We ran optB86b-vdW on r²SCAN geometries on Bi impurity in NTa (P$\bar{6}$2m) (element-rich limits at μ$_{i}$ = μ$_{i}$(pure element) or where a vacancy formation energy reaches zero, other compounds neglected) (remark: the same calculation in r2SCAN missed its lab check; may not be converged with the cell's size; this route is in doubt) and found that its Q (V_Ta mechanism, equilibrium, Ta-rich, from the most stable site) is 7.46 eV and its equilibrium activation energy Q for diffusion via Ta vacancies in the N-rich limit, measured from its lowest-energy site is 4.78 eV. When Hf on La's site next to a vacancy of La in hexagonal La2O3 (P-3m1) (charge +1, spin 1/2, about C1 symmetry, nucleus: La with 7 O at 2.27 to 2.82 Å, 2.63 Å from the atom with the most spin) is calculated with hybrid DFT (HSE06) (remark: a lower, rearranged state exists; the isotropic part lacks core polarization), the smallest-magnitude principal value of the ¹³⁹La hyperfine tensor is -8.98 MHz, the principal ¹³⁹La hyperfine coupling of second-largest magnitude is -11.0 MHz and the largest-magnitude principal value of the ¹³⁹La hyperfine tensor is -11.9 MHz. We ran RPBE on rescaled r²SCAN geometries on an additional Br atom in a-Ti$_{37}$Al$_{27}$C$_{36}$ (in one cell, at the highest saddle of the easiest endless path, with nearby atoms Ti 2.43, Al 2.45, Al 2.52, Ti 2.77 Å away, without zero-point energy) (remark: not checked against measurements; the glass itself settled at a site, which makes this unsure; a most stable site has a host atom moved to another place, and a lower one may have been missed; the chain of hops may not join up in DFT; for H in metallic glasses such barriers are mostly above the measured ones; a learned potential made the glass) and found that its diffusion activation energy E$_{D}$ is 3.16 eV. We ran rev-vdW-DF2 on the dissociation step *Al(CH$_{3}$)$_{3}$ → *Al(CH$_{3}$)$_{2}$ + *CH$_{3}$ on I/Mo(110) with 5.3 I atoms per nm² already on the surface (supercell area of 1.12 nm²) (remark: getting through the layer probably has a higher barrier; DFT didn't follow the whole path) and found that its stretched Al-C bond length in the TS geometry (bond breaking) is 2.25 Å, its absolute value of the transition-state imaginary frequency, frozen slab is 95 cm-1, its net Bader charge of the adsorbate at the transition state is -0.20 e and its E$_{ZPE}$(TS) − E$_{ZPE}$(IS) is -0.01 eV. When the first transition state in the aqueous oxidation of the Ga-P bond of Ga(OH)2(H2O)-PH2 (a cluster model of GaP) by H2O2 with H3O⁺ (3 further explicit waters, etchant at 1 mol/L, its parts already together, multistep oxidation; at this point: 3 H transfers) is calculated with ωB97M-V/SMD//B3LYP-D4, the WBI of the Ga–P bond to the leaving group is 0.83, the IAO net charge q(Ga) of the central atom is 1.18 e and the IAO charge on the leaving P is 0.05 e. When the band of the bend of NH bonded to two Si (2 modes per cell) at the reacting site before the step Ru(chd)(CO)3 → Ru(chd)(CO)2* + CO (chd = 1,3-cyclohexadiene) on β-Si$_{3}$N$_{4}$(0001) with NH$_{2}$ and NH coverages of 6.0 and 6.0 nm⁻² (1.5 nm² surface cell) is calculated with r²SCAN+rVV10 (remark: such values missed their lab check in r2SCAN+rVV10), the harmonic wavenumber of the lowest mode in the band is 1210 cm-1, the highest harmonic frequency in the band is 1227 cm-1, the harmonic vibrational frequency for an electric field normal to the surface is 1226 cm-1 and the harmonic vibrational wavenumber for polarisation in the surface plane is 1215 cm-1. We ran DD-RSH-CAM on a Na dopant on a Zr site (NaZr) in ordered Hf$_{0.5}$Zr$_{0.5}$O$_{2}$ (P2$_{1}$) (ordered alloy) and found that its most positive thermodynamically stable charge state is 1 e and its lowest stable net charge is -3 e. We ran TASK on interstitial O near the interfaces of the Si(001)/SiO$_{2}$/HfO$_{2}$ stack (1.9 Å into the amorphous HfO2 from interface 2, the first interface of SiO2 with HfO2, bonded to 2 Hf + 1 O at charge 0, bonded to 3 Hf at charge -2) (remark: one site in one model; shallow levels aren't counted) and found that its stable defect charge state q from VBM to CBM of Si is -2 e. When an In atom (bonded to 6 O; to 5 O without the defect; 3.56 Å from the defect) at an O vacancy with one H 2.5 Å away (charge -1; as H on metal; the missing O was bonded to 3 In; the metals nearest to the vacant site are In at 1.9 Å, In at 2.2 Å, In at 2.4 Å, In at 2.5 Å and Ga at 3.6 Å) in amorphous InGaZnO_x (In/Ga/Zn molar ratio 5/1/6) is calculated with DFT (r2SCAN) (remark: not checked against measurements; a learned potential made the glass; it may ionize in a larger cell; metals trap two of the electrons, and in HSE06 such forms are almost never as stable as charge +1; includes a lasting rearrangement of the glass; without the cell's charged background, about 0.2 eV higher per unit of positive charge; with the core hole its sign may differ), the initial-state In 1s core-level binding energy shift relative to the In average in the defect-free film is -0.23 eV and the initial-state contribution to the In 1s binding energy shift, referenced to the same atom with no defect present is -0.42 eV. We ran TASK on a V_O–H complex near the m-HfO$_{2}$(001)/a-SiO$_{2}$ interface (0.5 Å from interface 2 in m-HfO$_{2}$) (remark: one site in one model; shallow levels aren't counted; the passivant doesn't stay bonded at the defect; includes a wider rearrangement of the stack; its depth differs with its charge) and found that its lowest-formation-energy charge state at the VBM of monoclinic HfO$_{2}$ is 3 e and its stable charge state at E$_{F}$ = E$_{CBM}$ of monoclinic HfO$_{2}$ is -1 e. We ran r²SCAN on HSE06 geometries on a Mn dopant on an Al site (MnAl) in α-Al$_{2}$O$_{3}$ (R$\bar{3}$c) (charge 0, spin 2, about C1 symmetry, nucleus: O with 3 Al at 1.87 to 2.00 Å and 1 Mn at 1.88 Å, 1.88 Å from the atom with the most spin) (remark: in a test radical the isotropic part was over 25% off the all-electron value) and found that its isotropic hyperfine parameter a for ¹⁷O is 0.14 MHz and its ¹⁷O anisotropic hfi parameter (A∥ − a)/2 is 2.28 MHz. When an O atom (bonded to 3 In and 1 Zn; 2.97 Å from the defect) at an O vacancy (charge 0; the missing O was bonded to 2 In and 2 Zn; nearest metals Zn at 1.5 Å, In at 1.9 Å, In at 2.0 Å, Zn at 2.9 Å and Zn at 3.5 Å) in amorphous InGaZnO_x (In/Ga/Zn molar ratio 5/1/3) is calculated with HSE06 on r²SCAN geometries (remark: such values missed their lab check; a learned potential made the glass; the structure isn't a minimum in HSE06), the electric quadrupole coupling constant C_Q of the O-17 nucleus is 2.85 MHz. When a substitutional Pd impurity (PdGe) in Ge (at the measured lattice, charge -2, atom: Ge with 1 Pd at 2.37 Å and 3 Ge at 2.42 to 2.49 Å, 2.4 Å from the defect) is calculated with HSE06 ΔSCF on r²SCAN geometries (remark: such values missed their lab check; the ground state's spin is unsure; one k-point can split like atoms by about 0.3 eV), the Ge 2p XPS chemical shift relative to the defect-free host is -0.72 eV. We ran PBEsol on HSE06 geometries on the vacancy-Mo pair (VIn–MoIn) in bixbyite In$_{2}$O$_{3}$ (charge +1, spin 1/2, on the In site with 6 O at a mean 2.18 Å and the In site with 6 O at a mean 2.19 Å, about C1 symmetry, nucleus: In with 6 O at 2.15 to 2.20 Å, 4.51 Å from the atom with the most spin) (remark: this charge is never the stable one; the isotropic part lacks core polarization) and found that its A$_{iso}$(¹¹⁵In) is -40.1 MHz and its ¹¹⁵In anisotropic HF coupling A$_{aniso}$ (A∥ = A$_{iso}$ + 2A_aniso) is 1.91 MHz. We ran RPBE on Ni$_{3}$Sn$_{4}$ (C2/m) (Ni3Sn4-type structure, axes b < c < a, β = 105°, in shear on (100) along [010], other stresses relaxed) (remark: not checked against measurements) and found that its shear strain (engineering) at peak stress is 23.3 %. When interstitial B in amorphous Ru$_{50}$Ti$_{50}$ (seeded in the largest open-volume sites and relaxed, site-averaged) is calculated with DFT (r2SCAN) (remark: this method missed its lab check; a learned potential made the glass; single hops understate the barrier to diffusion), the lowest single-hop migration barrier is 0.79 eV.